HSE06+D3(BJ) predicts that an O vacancy near the interface of amorphous Al2O3 on single-layer WSe2 (3.2 Å into the amorphous Al2O3 from interface 1, total charge +1, reaction: H in the O vacancy → the vacancy + H on a nearby anion) (remark: one path at one site in one model; an end point may not be fully relaxed; may include a change elsewhere in the stack; a higher saddle may be missing; the path dips below its end; not checked against measurements) has a reverse barrier of 0.60 eV.

HSE06 on r2SCAN+rVV10 geometries predicts that HfO2 (Pca2₁) doped with Sn at 6.25% of the cation sublattice ((111) film at -2% biaxial strain, one quasi-random Hf30Sn2O64 cell, uniform polarization reversal with oxygen crossing the cation planes, through Pbcm) (remark: not checked against measurements) has a switching barrier of 174.2 meV per formula unit.

r2SCAN+rVV10 gives α-quartz SiO2(0001) with 9.7 F per nm², after adsorbing 2.8 HF per nm² (1.44 nm² cell) (remark: a rebuilt layer, which a real surface needn't reach) a mean Bader charge (added H bonded to 1 O) of 0.63 e and a mean H-O bond length (added H bonded to 1 O) of 0.969 Å.

HSE06 gives aluminum-site niobium (Nb(Al)) in ordered Ga0.875Al0.125As (F-43m, cubic) (an ordered alloy) (remark: spin-orbit coupling matters here, and is left out; less sure for a partly filled d or f shell) a transition level above valence band (+1/0) of 0.32 eV and a transition level below conduction band (+1/0) of 1.17 eV.

rev-vdW-DF2 on r2SCAN+rVV10 geometries gives the reaction Mg-O + HF → Mg-F + H-O of one molecule with one Mg-O bond in MgAl2O4 in non-crystalline form (at one 2.2 Å bond picked as typical, with the attacked Mg bonded to 5 O, and the leaving O to 2 Al and 2 Mg at angles of 90°, 95° and 106° to the bond) (remark: the same calculation in r2SCAN+rVV10 missed its lab check on reaction energies; a learned potential made the glass; other bonds change too; the search is unsure in glasses with a metal; the molecule falls apart with no barrier) a reaction energy (from the free gas and the empty glass, negative if favourable) of -0.56 eV.

transition-state theory on RPBE with r2SCAN+rVV10's prefactor predicts that a single Co adatom on Mo(110) with Pt in a quarter of its top layer (remark: not checked against measurements; functionals disagree on its spin; the added element's arrangement is assumed; the prefactor is assumed, and may be tenfold off) has a rate per path of exchange with a surface atom (25 °C) of 5.1 s⁻¹, a rate per path of exchange with a surface atom (100 °C) of 1400 s⁻¹, a rate per path of exchange with a surface atom (250 °C) of 790000 s⁻¹ and a rate per path of exchange with a surface atom (400 °C) of 2.7e+07 s⁻¹.

ωB97M-V//ωB97X-D3(BJ) predicts that the gas-phase protolysis NiCp2 + PH3 → Ni(PH2)Cp + CpH (remark: this method missed its lab check on transition metals' reaction enthalpies) has a reaction enthalpy at 298 K of 119.0 kJ/mol, a Gibbs energy of reaction at 100 °C and 1 bar of 97.3 kJ/mol, a Gibbs energy of reaction at 200 °C and 1 bar of 91.5 kJ/mol, a Gibbs energy of reaction at 300 °C and 1 bar of 85.9 kJ/mol and a Gibbs energy of reaction at 400 °C and 1 bar of 80.2 kJ/mol.

HISS + one-dimensional multiphonon theory with HSE06 coupling predicts that F on O's site in Si2N2O (Cmc21) (net spin 0 μB at charge +1 and 1 μB at charge 0) (remark: one charge is never the lowest (negative U); one vibration describes it poorly; from an extrapolated curve; other routes probably dominate; such values missed their lab check badly, and real capture can be far faster) has a direct multiphonon capture cross-section at 300 K (electron capture at charge +1) of 1.7e-14 cm².

r²SCAN predicts that the complex formed by magnesium-site lithium and oxygen-site nitrogen (Li(Mg)–N(O)) in magnesium monoxide (charge +3, Cs symmetry, atom: the defect's Li, with 3 O, 1 N and 3 Mg as neighbours) has an on-site force constant (stiffest axis, with all other atoms held) of 11.5 eV/Å², an on-site force constant (middle axis, with all other atoms held) of 8.29 eV/Å² and an on-site force constant (softest axis, with all other atoms held) of 8.00 eV/Å².

DD-r2SCAN gives Y on Hf's site next to interstitial H in monoclinic HfO2 (P21/c) (net spin 1 μB at charge +1 and 0 μB at charge 0) (remark: the host also self-traps holes; such values missed their lab check) a vertical photoionization energy (hole release from charge +1) of 2.17 eV.

r2SCAN molecular dynamics gives the recoil ejection of In from the surface of reconstructed variant of OH-bearing amorphous InGaZnO4 (kick along the outward normal to the In atom, which has 6 In-O bonds to the surface and lies 2.19 Å below the highest atom, 1.16 nm² cell at 0 K, one trajectory after a recoil of 10.3 eV) (remark: may be off, as the trajectory didn't conserve energy well; a learned potential made the glass) an angle of its flight from the normal (as the In(OH)3 comes clear) of 26 degrees, a kinetic energy of its lateral motion (as the In(OH)3 comes clear) of 0.08 eV, a kinetic energy of its rotation and vibration (as the In(OH)3 comes clear) of 1.39 eV, a kinetic energy of the slab (as the In(OH)3 comes clear) of 1.56 eV and a largest displacement in the slab (as the In(OH)3 comes clear) of 1.43 Å.

transition-state theory on r2SCAN+rVV10 gives one He atom in hydrogenated silicon-rich silicon nitride (SRN, a-SiN:H, H atomic fraction 13%) represented by Si52N56H16 (at one cell's bottleneck, in a ring of 6 Si and 4 N atoms, centred 1.85 Å from the nearest atom of the undisturbed glass, closest contact He to N 2.12 Å) (remark: not checked against measurements; the glass is a bond-switching model; uncertain by an order of magnitude or more; a real film may be far more permeable) a log10 of the permeability in mol/(m s Pa) (that cell's, dilute gas, 25 °C) of -33.9, a log10 of the permeability in mol/(m s Pa) (that cell's, dilute gas, 200 °C) of -26.2 and a log10 of the permeability in mol/(m s Pa) (that cell's, dilute gas, 400 °C) of -22.3.

r²SCAN predicts that an O atom (bonded to 1 Ga and 2 Zn; 2.98 Å from the defect) at an O vacancy holding one H (charge -1; as H on metal; the missing O was bonded to 1 Ga and 3 Zn; nearest metals Ga at 1.6 Å, Zn at 1.8 Å, Zn at 2.1 Å, Zn at 2.7 Å and Ga at 3.2 Å) in amorphous Ga-Zn oxide (Ga:Zn = 1:5) (remark: such values missed their lab check; a learned potential made the glass; metals trap two of the electrons, and in HSE06 such forms are almost never as stable as charge +1) has a quadrupole coupling C_Q of ¹⁷O of 4.81 MHz and a field-gradient asymmetry η of 0.41.

LAK on r2SCAN geometries predicts that an O atom (bonded to 2 Ga and 1 Zn; 3.94 Å from the defect) at interstitial H (charge -1; as a hydroxyl; nearest metals Ga at 2.5 Å, In at 2.7 Å, In at 3.0 Å, Ga at 3.1 Å and Zn at 3.1 Å) in amorphous In-Ga-Zn-O (In:Ga:Zn = 1:2:1) (remark: such values missed their lab check; a learned potential made the glass; it may ionize in a larger cell; metals trap two of the electrons, and in HSE06 such forms are almost never as stable as charge +1) has a quadrupole coupling C_Q of ¹⁷O of 5.17 MHz.

r2SCAN on r2SCAN+rVV10 geometries gives 2H-WSe2 (P63/mmc) with Ti on 4.17% of the W sites (6.7×10²⁰ cm⁻³) (bulk layered crystal, periodic array of neutral dopants, at the undoped r2SCAN+rVV10 lattice, no spin-orbit coupling) (remark: not checked against measurements) a magnetic moment per dopant of 0.57 μB, a magnetic moment on Ti of 0.10 μB and a magnetic moment on Ti's neighbors of 0.02 μB.

HSE06 predicts that F on C's site next to Ge on Si's site in 4H-SiC (P63mc) (4H polytype, charge 0, spin 1/2, on the hexagonal site of Si and the quasi-cubic site of C, about C1 symmetry, nucleus: C with 4 Si at 1.83 to 1.88 Å, 1.83 Å from the atom with the most spin) has a principal ¹³C hyperfine value (smallest in size) of 22.3 MHz, a principal ¹³C hyperfine value (middle in size) of 22.5 MHz, a principal ¹³C hyperfine value (largest in size) of 30.1 MHz and a core-polarization part of the isotropic ¹³C hyperfine coupling of -0.42 MHz.

HSE06 predicts that the complex formed by substitutional bismuth and substitutional carbon (Bi(Si)–C(Si)) in elemental silicon (in its lowest form at each charge) has a transition level above the valence band top at a hydrostatic volume change of -1.5% (0/-1) of 0.996 eV, a transition level above the valence band top at a hydrostatic volume change of +1.5% (0/-1) of 1.001 eV, a transition level above the valence band top at -2% biaxial strain in the (001) plane in the most favourable orientation (0/-1) of 0.882 eV, a transition level above the valence band top at -1% strain under uniaxial stress along [110] in the most favourable orientation (0/-1) of 0.901 eV and a transition level above the valence band top at +1% strain under uniaxial stress along [110] in the most favourable orientation (0/-1) of 0.935 eV.

RPBE predicts that grain-boundary diffusion of Ti along the (11-22)[1-100] symmetric tilt boundary of hcp Ru (remark: the same calculation in r2SCAN missed its lab check) has a segregation energy from its most stable site in bulk Ru (negative if bound) of -0.27 eV.

binary-encounter-Bethe (BEB) theory on G0W0 levels//ωB97X-D3(BJ) gives gaseous La(NEtMe)2(OH) (name: bis(ethylmethylamido)(hydroxo)lanthanum) (remark: not checked against measurements) a total electron-impact ionization cross section at 50 eV of 31.1 Å², a total electron-impact ionization cross section at 70 eV of 32.7 Å², a total electron-impact ionization cross section at 100 eV of 31.6 Å², a total electron-impact ionization cross section at 200 eV of 24.9 Å², a total electron-impact ionization cross section at 500 eV of 14.5 Å² and a total electron-impact ionization cross section at 1000 eV of 8.78 Å².

r2SCAN-D4//ωB97X-D3(BJ) gives the gas-phase protolysis Cu(hfac)(vtms) + CH3OH → Cu(CH3O)(vtms) + Hhfac (Hhfac: hexafluoroacetylacetone (enol), hfac: hexafluoroacetylacetonate, vtms: vinyltrimethylsilane, SiC5H12) (remark: the same calculation in ωB97M-V missed its lab check on transition metals' reaction enthalpies) a reaction enthalpy at 298 K of 138.6 kJ/mol.

optB88-vdW on rev-vdW-DF2 geometries predicts that an ordered monolayer of the alcohol C12H26O (R-OH → RO* + ½ H2, R = dodecyl) on clean Ir(111) single-crystal surface (5.24 molecules per nm², 1 per cell) (remark: not checked against measurements; a thicker slab probably binds a little more strongly) has a reaction energy per molecule (from the uncoated surface and the gas, negative if favourable) of -1.31 eV.

RPBE ΔSCF on r2SCAN+rVV10 geometries gives a Ga atom (bonded to 3 C, and to N of the surface) of intact adsorbed GaEt3 on distorted, bare (100) slab of cubic TaN (coverage 0.65 per nm²) (remark: its lab check passed, but had no case like this; the thin slab distorts; the surface is metastable, as it has a lower form; the slab is probably too thin, so it may be 0.4 eV off; its calibration, in a metal, may not carry over) a core-level Ga 2p3/2 binding energy (from the Fermi level, calibrated to one measured line) of 1117.02 eV.

r2SCAN+rVV10 predicts that TaCl5 on the wurtzite ZnO(10-10) facet, hydroxylated with 3.0 terminal and 3.0 bridging OH per nm² and carrying 3.0 H2O per nm² (coverage 0.75 per nm², intact) (remark: a bond of the surface opens) has a shortest bond from adsorbate Ta to surface O of 1.82 Å, a shortest hydrogen bond (O-H···Cl, from the surface's H to the acceptor) of 2.15 Å and a largest change in Ta-Cl bond length on adsorption of 0.319 Å.

PBEsol predicts that indium monophosphide (P63mc, hexagonal) (wurtzite structure, in tension along [0001], other stresses relaxed) has a true tensile stress (at 1% tensile strain) of 1.13 GPa, a true tensile stress (at 2.5% tensile strain) of 2.79 GPa, a true tensile stress (at 5% tensile strain) of 5.44 GPa, a true tensile stress (at 7.5% tensile strain) of 7.81 GPa, a true tensile stress (at 10% tensile strain) of 9.86 GPa and a true tensile stress (at 12.5% tensile strain) of 11.4 GPa.

r²SCAN predicts that an O atom (bonded to 4 In; 3.27 Å from the defect) at interstitial H (charge -1; as H on metal; nearest metals In at 1.8 Å, In at 2.1 Å, Zn at 3.0 Å, In at 3.1 Å and In at 3.4 Å) in amorphous In-Ga-Zn-O (In:Ga:Zn = 4:1:1) (remark: such values missed their lab check; a learned potential made the glass; usually not the lowest form at this charge) has a quadrupole coupling C_Q of ¹⁷O of 2.40 MHz and a field-gradient asymmetry η of 0.78.

HSE06 gives a near-interface Si vacancy, HfO2/SiO2 on (001) Si (1.7 Å into the Si from interface 1, the upper (001) face of Si against SiO2, at a site bonded to 4 Si, Fermi level at the VBM of Si, against Si) (remark: one site in one model; the defect moves or rebonds away from this site; not checked against measurements) a formation energy (charge +2) of 3.18 eV.

PBEsol predicts that diffusion of the Al self-interstitial along the coincidence interface of RuAl(110) with Ti(0001) (matched at 10:18 surface cells, rotated by 5.3°, Ti strained by -2.2% and -4.2%) (remark: the same calculation in r2SCAN missed its lab check; an idealized interface; metastable, as the host can rebuild around the defect; the defect's lowest form includes an antisite, and might come apart) has a segregation energy from the same defect in bulk RuAl (negative if bound) of -2.68 eV.

r2SCAN with HSE06 band edges predicts that Re on Al's site in GaAl3P4 (P-43m) (an ordered alloy, in the growth that favours it most, with chemical potentials relative to the elements of -0.13 eV for Re and -0.83 eV for Al) (remark: not checked against measurements) has a formation energy with Fermi level at valence band top (charge +3) of 2.00 eV, a formation energy with Fermi level at valence band top (charge +2) of 1.33 eV, a formation energy with Fermi level at valence band top (charge +1) of 1.67 eV, a formation energy with Fermi level at valence band top (charge 0) of 2.61 eV, a formation energy with Fermi level at valence band top (charge -1) of 4.76 eV and a formation energy with Fermi level at valence band top (charge -2) of 7.52 eV.

r2SCAN with semicore states gives a Zn atom (bonded to 4 O at 1.93 to 1.97 Å) in amorphous In-Ga-Zn-O (In:Ga:Zn = 2:1:3) (defect-free, quenched sample 5) (remark: such values missed their lab check; a learned potential made the glass; the sign means little, as η is near 1) a quadrupole coupling C_Q of ⁶⁷Zn of -12.7 MHz.

RPBE//rev-vdW-DF2 predicts that the reaction Al(CH3CH(CH2)CH3)I2* → Al(CH3CH(CH2)CH3)I* + I* on Al/Cu-terminated θ-CuAl2(101) (remark: this method puts whole depositions too far uphill) has a reaction energy (each species adsorbed separately) of -0.15 eV.

RPBE//r2SCAN+rVV10 predicts that the etch step (*N)2(*NH)SiF + Cl(g) → (*N)2SiClF + *NH• (Cl• breaking the Si-N back bond (to *NH), from the Si side) on β-Si3N4(0001) slab whose surface carries 6.0 F atoms and 6.0 NH species per nm² (1.50 nm² cell) (remark: not checked against measurements; the gas has taken charge in one state, which semilocal DFT tends to put too low; without the halogen atom's spin-orbit coupling) has an adsorption energy before reaction (negative if bound) of -0.16 eV.

DD-PBE0 on r2SCAN+rVV10 geometries predicts that the 8-formula-unit perovskite BaTiO3 cell containing 1 Mg and 1 W in place of Ti atoms (lowest arrangement found, stress-free, space group Cm) (remark: not checked against measurements) has a computed band gap of 3.11 eV.